First-principles data

1. a regular Si atom (as a self-trapping site) near the interface of HfO2/SiO2 on Si(001) (model 2), 1.9 Å into the amorphous SiO2 from interface 1, the upper (001) face of Si against SiO2, at a site bonded to 4 O, Fermi level at the VBM of Si: r2SCAN (remark: one site in one model; not checked against measurements) E_f(q = 0) relative to the neutral as-built site 0.00 eV
2. a regular Si atom (as a self-trapping site) near the interface of SiO2 on Si3N4, 5.4 Å into the amorphous Si3N4 from interface 1, at a site bonded to 4 N, Fermi level at the VBM of amorphous Si3N4: r2SCAN (remark: one site in one model; not checked against measurements) E_f(q = 0) relative to the neutral as-built site 0.00 eV
3. regular Si atom (as a self-trapping site) near the interface of amorphous SiO2 on amorphous InGaZnO4 (model 2), 5.5 Å into the amorphous SiO2 from interface 1, at a site bonded to 4 O, Fermi level at the VBM of amorphous InGaZnO4: HSE06 (remark: one site in one model; not checked against measurements) E_f(q = 0) relative to the neutral as-built site 0.00 eV